At the hybrid DFT (HSE06) level, the Ta3W4Mo2(10-10) surface (P-3m1) (7.8 Å thin film) (remark: doubtful: it includes the strain energy of another functional's geometry) shows a surface energy of 3.58 J/m².

At the SevenNet-0 (machine-learned potential) level, the (001) surface of Cr2Al3 (P4132) (8.1 Å film) shows a surface energy of 1.69 J/m².

At the PET-OMat-S (machine-learned potential) level, the (10-10) surface of Mg3La3IrPd2 (P-62m) (19.4 Å film) shows a surface energy of 0.81 J/m².

According to HSEsol, the (010) surface of CoIn2 (Fddd) (4.7 Å film) (remark: doubtful: it includes the strain energy of another functional's geometry) has a surface energy of 0.54 J/m².

At the MS-PBEl level, the Ba4Ag2N(010) surface (P21/m) (3.8 Å thin film) (remark: doubtful: it includes the strain energy of another functional's geometry) shows a surface energy of 0.29 J/m².

At the SevenNet-0 (machine-learned potential) level, the MnPtCuAl(110) surface (F-43m) (4.2 Å thin film) shows a surface energy of 1.31 J/m².

According to DFT (r2SCAN), the Ba7Sr4Ca(10-10) surface (P-3m1) (5.8 Å thin film) has a surface energy of 0.41 J/m².

According to HSEsol, the Pt2CuIn4(10-11) surface (R-3m) (7.4 Å thin film) (remark: doubtful: it includes the strain energy of another functional's geometry) has a surface energy of 0.88 J/m².

According to DFT (r2SCAN), the Zr2NiCu(001) surface (P21/m) (17.8 Å thin film) has a surface energy of 2.09 J/m².

According to hybrid DFT (HSE06), the Sc2CoAl4Ge2(100) surface (I4/mmm) (4.0 Å thin film) (remark: doubtful: it includes the strain energy of another functional's geometry) has a surface energy of 1.57 J/m².

According to DFT (PBEsol), the Hf2TiNi(110) surface (P4/mmm) (6.6 Å thin film) has a surface energy of 1.93 J/m².

At the rev-vdW-DF2 level, the IrRh(100) surface (Pmmn) (12.1 Å thin film) (remark: doubtful: it includes the strain energy of another functional's geometry) shows a surface energy of 3.13 J/m².

According to DFT (r2SCAN), the cubic BAs(110) surface (F-43m) (16.9 Å thin film) has a surface energy of 1.61 J/m².

At the PET-OMat-S (machine-learned potential) level, the (11-20) surface of CaLaNi4Ge2 (P-6m2) (8.1 Å film) shows a surface energy of 1.19 J/m².

According to PET-OMat-S (machine-learned potential), the TaNb2WC4(11-20) surface (R3m) (4.7 Å thin film) has a surface energy of 2.67 J/m².

According to DFT (r2SCAN), the UCuO4(001) surface (P21/c) (11.4 Å thin film) has a surface energy of 0.83 J/m².

According to MACE-MPA-0 (machine-learned potential), the V2WMo2(0001) surface (R-3m) (4.4 Å thin film) has a surface energy of 3.18 J/m².

At the r2SCAN+rVV10 level, the Ta4VMn5(101) surface (P4/mmm) (11.7 Å thin film) shows a surface energy of 4.09 J/m².

According to DFT (PBEsol), the Pt6Ni5P(001) surface (Immm) (11.5 Å thin film) has a surface energy of 2.26 J/m².

At the r2SCAN+rVV10 level, the (001) surface of Ta2RuSi2 (C2/m) (7.9 Å film) shows a surface energy of 3.00 J/m².

At the DFT (PBEsol) level, the Y3PtPd2In3(10-10) surface (P-62m) (19.7 Å thin film) shows a surface energy of 1.43 J/m².

According to BEEF-vdW, the ZrTa3Ga2(110) surface (Fmm2) (6.7 Å thin film) (remark: doubtful: it includes the strain energy of another functional's geometry) has a surface energy of 2.25 J/m².

At the HSEsol level, the La8Zn(110) surface (I4/mmm) (15.1 Å thin film) (remark: doubtful: it includes the strain energy of another functional's geometry) shows a surface energy of 0.74 J/m².

At the MACE-MPA-0 (machine-learned potential) level, the Ca2LaZn2Ga2(11-20) surface (R-3m) (6.6 Å thin film) shows a surface energy of 0.83 J/m².

At the PBEsol+SOC level, the Mn2Fe3Al4(10-10) surface (P-3m1) (7.1 Å thin film) shows a surface energy of 2.31 J/m².

At the PET-OMat-S (machine-learned potential) level, the TaWMo2C4(11-20) surface (P3m1) (7.3 Å thin film) shows a surface energy of 3.29 J/m².

According to r2SCAN+SOC, the BaCuSi(11-20) surface (P-6m2) (8.2 Å thin film) has a surface energy of 0.79 J/m².

At the HSE12s level, the BaZnIn4(110) surface (Cmcm) (9.0 Å thin film) (remark: doubtful: it includes the strain energy of another functional's geometry) shows a surface energy of 0.52 J/m².

According to vdW-DF3-opt2, the TiNb5Mo6(001) surface (Immm) (6.8 Å thin film) (remark: doubtful: it includes the strain energy of another functional's geometry) has a surface energy of 2.90 J/m².

At the SevenNet-0 (machine-learned potential) level, the (001) surface of Li2O (P42/mnm) (10.7 Å film) shows a surface energy of 1.04 J/m².

At the DFT (PBEsol) level, the (100) surface of Co5Cu2 (Immm) (6.2 Å film) shows a surface energy of 2.61 J/m².

At the r2SCAN+rVV10 level, the (010) surface of FeCo5Al6 (Cmmm) (12.0 Å film) shows a surface energy of 2.88 J/m².